{"formula": "Al₂Ga₃As₄Sb", "sg": "Cm, no. 8", "case": "neutral vacancy on the Al sublattice (VAl) (site 1 of 2), 30-atom cell", "xc": "GGA-PBEsol", "remark": "doubtful", "net magnetic moment of the simulation cell (spin only) [μ_B]": 0.184, "maximum atom-resolved spin moment [μ_B]": 0.030}
{"formula": "RuAgSn4", "sg": "Fmmm", "case": "neutral Ru interstitial, 24-atom cell, from the pure elements", "xc": "vdW-DF2", "remark": "doubtful: it includes the strain energy of another functional's geometry", "formation energy [eV]": 1.70}
{"formula": "Zn₇Hf₆(101̄1)", "sg": "R3̄m, no. 166", "case": "8.8 Å film", "xc": "vdW-DF2", "work function [eV]": 3.37}
{"formula": "MoV₆Si", "sg": "Pm3̄, no. 200", "xc": "r²SCAN", "length of lattice vector a [Å]": 4.754, "mass per unit volume [g/cc]": 6.640, "average nearest-neighbor distance [Å]": 2.435, "mean Si–neighbor distance (12 nearest neighbors) [Å]": 2.654}
{"formula": "PtSmSi", "sg": "I4₁md, no. 109", "xc": "GGA-PBEsol", "ΔEf [eV/atom]": -1.05}
{"formula": "In₂PtCa₈(001)", "sg": "C2/m, no. 12", "case": "13.5 Å film", "xc": "HSE", "computed energy band gap [eV]": 0.00}
{"formula": "Zr₃ScY₂N₆", "sg": "C2/m, no. 12", "xc": "HSE", "computed energy band gap [eV]": 0.00}
{"formula": "AsP", "sg": "R3̄m, no. 166", "xc": "rMS-RPBEl", "DOS within ~0.4 eV of EF [states/eV per atom]": 0.155}
{"formula": "Sc₅Sb₄Te(001)", "sg": "I4/m, no. 87", "case": "8.7 Å film", "xc": "r²SCAN", "γ_surf [J m⁻²]": 0.56}
{"formula": "W3Si4", "sg": "I4/mmm", "case": "(100) surface, 6.3 Å film", "xc": "HSE", "remark": "doubtful: it includes the strain energy of another functional's geometry", "γ_surf [J m⁻²]": 3.22}
{"formula": "PtRhRu₂(110)", "sg": "P4mm, no. 99", "case": "5.7 Å film", "xc": "PET-MAD-S 1.6 (machine-learned potential)", "γ_surf [J m⁻²]": 2.76}
{"formula": "AlAgS₂", "sg": "P3m1, no. 156", "case": "Bi on the S site (BiS) (4-fold site), 12.5% Bi", "xc": "vdW-DF2", "computed energy gap between occupied and unoccupied states [eV]": 0.000}